Calculated properties

compound  symmetry  system  theory  result  expt.
stannite Cu2ZnGeS4  I-42m  on the lattice of Cu2ZnSnS4  HISS  calculated electronic band gap 1.9 eV  unstrained Cu2ZnGeS4 (stannite, I-42m): band gap = 2.25 eV (300 K, direct)
CaMn2Ge2  Fmmm  -  PBEsol+DMFT  largest lasting magnetic moment of any d shell in the paramagnetic regime 3.308 Bohr magnetons; maximum equal-time d-shell moment 3.507 Bohr magnetons  -